DFT results

Ag2CdSnSe4 (space group Pm) was studied in r2SCAN+rVV10, where its Cd-site V_zz equals 9.14 ×10²¹ V/m², its asymmetry parameter η of the Cd EFG tensor equals 0.78, its Sn-site V_zz equals -9.78 ×10²¹ V/m² and its asymmetry parameter η of the Sn EFG tensor equals 0.49.
Mg16Al12Sn (space group Cm) was studied in r²SCAN, where its Sn-site V_zz equals 6.02 ×10²¹ V/m² and its asymmetry parameter η of the Sn EFG tensor equals 0.38.
MgHf3In4 (space group Pmna) was studied in r²SCAN, where its Mg-site V_zz equals -1.45 ×10²¹ V/m², its asymmetry parameter η of the Mg EFG tensor equals 0.88, its magnitude of C_Q(Mg) equals 6.96 MHz and its highest ν_NQR(Mg) equals 1.88 MHz.
Within r²SCAN, NiIrSi2 (space group Pmc21) is found to have a Ni-site V_zz of -2.41 ×10²¹ V/m², an asymmetry parameter η of the Ni EFG tensor of 0.91, a magnitude of C_Q(Ni) of 9.43 MHz and a highest ν_NQR(Ni) of 5.33 MHz.
Within r²SCAN, Ca3RhAu2 (space group Pnma) is found to have a Rh-site V_zz of 5.59 ×10²¹ V/m² and an asymmetry parameter η of the Rh EFG tensor of 0.37.
Within r²SCAN, Mg14AgGa (space group Amm2) is found to have an Ag-site V_zz of -1.09 ×10²¹ V/m², an asymmetry parameter η of the Ag EFG tensor of 0.81, a Ga-site V_zz of 3.20 ×10²¹ V/m², an asymmetry parameter η of the Ga EFG tensor of 0.51, a magnitude of C_Q(Ga) of 13.2 MHz and a highest ν_NQR(Ga) of 6.91 MHz.
BaSrPtZn (space group R3m) was studied in r2SCAN+rVV10, where its Ba-site V_zz equals -5.72 ×10²¹ V/m², its asymmetry parameter η of the Ba EFG tensor equals 0.00, its magnitude of C_Q(Ba) equals 32.6 MHz, its highest ν_NQR(Ba) equals 16.3 MHz, its Sr-site V_zz equals -0.67 ×10²¹ V/m² and its asymmetry parameter η of the Sr EFG tensor equals 0.00.
Within r2SCAN+rVV10, CsRb2CdBr5 (space group I4/mcm) is found to have a Cs-site V_zz of -2.87 ×10²¹ V/m², an asymmetry parameter η of the Cs EFG tensor of 0.00, a magnitude of C_Q(Cs) of 0.238 MHz, a highest ν_NQR(Cs) of 0.051 MHz, a Rb-site V_zz of -3.69 ×10²¹ V/m² and an asymmetry parameter η of the Rb EFG tensor of 0.17.
Sr2RhIrGe2 (space group Ibam) was studied in r2SCAN+rVV10, where its Ge-site V_zz equals 1.97 ×10²¹ V/m², its asymmetry parameter η of the Ge EFG tensor equals 0.35, its magnitude of C_Q(Ge) equals 9.33 MHz and its highest ν_NQR(Ge) equals 1.54 MHz.
Ca5Ge2As6 (space group Pbam) was studied in r²SCAN, where its Ge-site V_zz equals -2.81 ×10²¹ V/m², its asymmetry parameter η of the Ge EFG tensor equals 0.82, its magnitude of C_Q(Ge) equals 13.3 MHz and its highest ν_NQR(Ge) equals 2.10 MHz.
Within r²SCAN, Ti2Pt2Cu2ZnAl (space group P-4m2) is found to have a Cu-site V_zz of 0.68 ×10²¹ V/m², an asymmetry parameter η of the Cu EFG tensor of 0.76, a magnitude of C_Q(Cu) of 3.64 MHz, a highest ν_NQR(Cu) of 1.99 MHz, a Zn-site V_zz of -0.03 ×10²¹ V/m² and an Al-site V_zz of -0.03 ×10²¹ V/m².
LiEuPS4 (space group I41/acd) was studied in r²SCAN, where its Li-site V_zz equals -0.019 ×10²¹ V/m², its asymmetry parameter η of the Li EFG tensor equals 0.26, its magnitude of C_Q(Li) equals 0.019 MHz, its highest ν_NQR(Li) equals 0.009 MHz, its P-site V_zz equals 0.44 ×10²¹ V/m² and its asymmetry parameter η of the P EFG tensor equals 0.76.
Co2MnGa (space group P4/mmm) was studied in r²SCAN, where its Co-site V_zz equals 2.82 ×10²¹ V/m², its asymmetry parameter η of the Co EFG tensor equals 0.57, its magnitude of C_Q(Co) equals 28.6 MHz, its highest ν_NQR(Co) equals 5.92 MHz, its Mn-site V_zz equals -2.14 ×10²¹ V/m² and its asymmetry parameter η of the Mn EFG tensor equals 0.00.
Within r²SCAN, Ti3VNi12 (space group P4/mmm) is found to have a V-site V_zz of -1.81 ×10²¹ V/m², an asymmetry parameter η of the V EFG tensor of 0.00, a magnitude of C_Q(V) of 2.27 MHz and a highest ν_NQR(V) of 0.487 MHz.
Within r²SCAN, CaMnPd6 (space group P4/mmm) is found to have a Ca-site V_zz of 0.02 ×10²¹ V/m², a Mn-site V_zz of -0.43 ×10²¹ V/m², an asymmetry parameter η of the Mn EFG tensor of 0.00, a magnitude of C_Q(Mn) of 3.44 MHz and a highest ν_NQR(Mn) of 1.03 MHz.
Rh2ZnGa (space group P4/mmm) was studied in r²SCAN, where its Rh-site V_zz equals -2.45 ×10²¹ V/m², its asymmetry parameter η of the Rh EFG tensor equals 0.92, its Zn-site V_zz equals -0.92 ×10²¹ V/m², its asymmetry parameter η of the Zn EFG tensor equals 0.00, its magnitude of C_Q(Zn) equals 2.71 MHz and its highest ν_NQR(Zn) equals 0.814 MHz.